Simulation summary

Interstitial Si (Si_i) in 3C-CSi (F-43m) (3C phase, +1 charge state, spin-1/2 state, near-Cs symmetry) was studied in DFT-HSE06 (remark: this charge is never the stable one; the state is in doubt), where its integrated spin density summed over all C sites equals 0.32 electrons and its integrated spin density summed over all Si sites equals 0.68 electrons.